PBEsol on r²SCAN geometries predicts that Mn dissolved in titanium carbide [Fm-3m] (rich limits from the elemental reference phases or the onset of spontaneous vacancy formation, neglecting secondary compound phases) (remark: the same calculation in r2SCAN missed its lab check; this route is in doubt) has an activation energy for C-vacancy-mediated diffusion at equilibrium under Ti-rich conditions, referenced to the most stable site of 4.29 eV and an equilibrium activation energy Q for diffusion via C vacancies in the C-rich limit, measured from its lowest-energy site of 6.30 eV.